DFT results

Ca2ZnCdSi2 (C2/m) by DFT-r2SCAN → mean distance from Zn to its 3 nearest neighbours 2.441 Å, mean distance from Cd to its 3 nearest neighbours 2.571 Å